Simulation summary

- tetragonal RbKNaReO4 [No. 82]: DFT (r2SCAN) (remark: doubtful: the cell and its end members may not have kept one structure) E_mix (ref. RbK2ReO4 and RbNa2ReO4, both I-4) -13.95 meV per atom